Task: estimate the r²SCAN+D3(BJ)-ATM result for a neutral Sc-site vacancy in ScGa2AlN4 in #65 (32-site supercell, all Δμ = 0 relative to the elemental phases).
Answer: E_f 9.2 eV

Task: estimate the r²SCAN result for a neutral Zn-site vacancy in Nb2Zn3Ga in #166 (24-site supercell, all Δμ = 0 relative to the elemental phases).
Answer: E_f 1.8 eV

Q: What does HSE06 give for a neutral Ni-on-Mg antisite defect (14-fold site) in Mg3Ni2In2 in #166 (28-site supercell, all Δμ = 0 relative to the elemental phases) (remark: doubtful: it includes the strain energy of another functional's geometry)?
A: The E_f is 0.2 eV.

Q: What does HSE06 give for a neutral Se-site vacancy (5-fold site) in K2Se5 in #12 (28-atom host supercell, K-rich regime) (remark: doubtful: it includes the strain energy of another functional's geometry)?
A: The E_f is -0.5 eV.

Task: estimate the GGA-PBEsol result for a neutral Pd-site vacancy (site 3 of 5) in LaY3Pd12 in #123 (32-site supercell, all Δμ = 0 relative to the elemental phases).
Answer: E_f 1.8 eV

Task: estimate the rev-vdW-DF2 result for a neutral Al-on-Sc antisite defect (site 2 of 4) in YSc4AlN6 in #6 (24-site supercell, all Δμ = 0 relative to the elemental phases) (remark: doubtful: it includes the strain energy of another functional's geometry).
Answer: E_f 2.1 eV

Task: estimate the r²SCAN+SOC result for a neutral Zn-on-Mg antisite defect in Sr5MgZn2 in #69 (32-site supercell, all Δμ = 0 relative to the elemental phases) (remark: doubtful: it includes the strain energy of another functional's geometry).
Answer: E_f -0.1 eV

Task: estimate the optPBE-vdW result for a neutral Pd-site vacancy in PdNi2Ge2Si in #99 (24-site supercell, all Δμ = 0 relative to the elemental phases) (remark: doubtful: it includes the strain energy of another functional's geometry).
Answer: E_f 1.0 eV

Task: estimate the LDA result for a neutral Se-site vacancy in ordered Mg0.75Cd0.25Se in #215 (32-site supercell, all Δμ = 0 relative to the elemental phases) (remark: doubtful: it includes the strain energy of another functional's geometry).
Answer: E_f 3.9 eV

Q: What does r²SCAN give for a neutral Nb vacancy in Sr3Nb2O7 in I4/mmm (24-atom cell, from the pure elements)?
A: The E_f is 5.9 eV.

Q: What does HSE06 give for a neutral Zn-on-In antisite defect in ZrRhZnIn in #216 (32-site supercell, all Δμ = 0 relative to the elemental phases) (remark: doubtful: it includes the strain energy of another functional's geometry)?
A: The E_f is 0.5 eV.

Task: estimate the GGA-PBEsol result for a neutral Nb vacancy (next to 4 Mo and 4 Nb) in Nb2WMo in F-43m (32-atom cell, from the pure elements).
Answer: E_f 3.6 eV

Task: estimate the GGA-PBEsol result for a neutral Te-site vacancy (site 1 of 4) in Cd6SSeTe4 in #156 (36-site supercell, all Δμ = 0 relative to the elemental phases).
Answer: E_f 2.4 eV

Task: estimate the GGA-PBEsol result for a neutral interstitial H atom in La2VRh3As4 in #115 (30-site supercell, all Δμ = 0 relative to the elemental phases).
Answer: E_f 0.0 eV

Q: What does optPBE-vdW give for a neutral Sb vacancy (next to 2 Au and 8 Ti) in Ti10AuSb5 in C2 (32-atom cell, from the pure elements) (remark: doubtful: it includes the strain energy of another functional's geometry)?
A: The E_f is 2.4 eV.

Task: estimate the HSE06 result for a neutral As-site vacancy (site 1 of 3) in In3Ga3N2As4 in #8 (36-site supercell, all Δμ = 0 relative to the elemental phases) (remark: doubtful: it includes the strain energy of another functional's geometry).
Answer: E_f 2.4 eV